{"formula": "Ag2PO4", "sg": "I4/mmm", "case": "neutral H interstitial (H_{i}), simulation box of 28 atoms", "xc": "BLYP", "density of states within about 0.4 eV of the Fermi level [states/eV per atom]": 0.357}
{"formula": "ScZrP2", "sg": "R-3m", "xc": "HISS", "density of states within about 0.4 eV of the Fermi level [states/eV per atom]": 0.271}
{"formula": "BeTlBr3(001) slab", "sg": "C2/m", "case": "film 10.8 angstroms in thickness", "xc": "r2SCAN", "ionization energy [eV]": 6.89}
{"formula": "Zr4Ru3Rh", "sg": "Amm2", "xc": "HSE06", "energy of formation [eV/atom]": -0.77}
{"formula": "ZrSiP2", "sg": "P1", "case": "As dopant on a P site (As_{P}) (next to 1 Si), 1 out of 14", "xc": "r2SCAN", "lattice constant a [Å]": 3.644, "lattice constant b [Å]": 3.731, "lattice constant c [Å]": 5.362, "mean distance from the doped site to its nearest neighbour [Å]": 2.299, "change in volume per atom [%]": 0.798}
{"formula": "Sc2AgGa2", "sg": "P4/mbm", "xc": "MACE-MPA-0 (machine-learned potential)", "elastic constant C44 [GPa]": 62.00, "Poisson's ratio (Hill average)": 0.246, "longitudinal speed of sound in a polycrystal [km/s]": 4.916, "transverse speed of sound in a polycrystal [km/s]": 2.855, "elastic Debye temperature [K]": 350.9}
{"formula": "YRh2NiSi2", "sg": "Imma", "case": "Pt substituting for Ni, 1 in 6", "xc": "r2SCAN", "lattice constant a [Å]": 7.142, "lattice constant b [Å]": 9.167, "lattice constant c [Å]": 5.561, "mean distance from the doped site to its 4 nearest neighbours [Å]": 2.431, "change in volume per atom [%]": 1.274}
{"formula": "NbTi3O8", "sg": "Cm", "xc": "GFN1-xTB (tight binding)", "density of states within about 0.4 eV of the Fermi level [states/eV per atom]": 0.514}
{"formula": "Mg4ZnCdO6", "sg": "Pm", "xc": "HSE06", "remark": "doubtful", "hole mass (harmonic mean over directions) [m_e]": 1.202}
{"formula": "Ca3Au4Sn", "sg": "R-3m", "xc": "optB88-vdW", "density of states within about 0.4 eV of the Fermi level [states/eV per atom]": 0.403}
{"formula": "ZrMoN2", "sg": "P-6m2", "case": "neutral N vacancy (next to 2 Mo and 3 Zr), 32-atom cell", "xc": "r²SCAN+SOC", "density of states within about 0.4 eV of the Fermi level [states/eV per atom]": 0.409}
{"formula": "La2ScGe2", "case": "thin film exposing the (100) face, ~8 Å thick, indexed on the ordered crystal's axes, outermost La replaced by Lu", "xc": "r²SCAN+SOC", "density of states within about 0.2 eV of the Fermi level [states/eV per atom]": 0.788}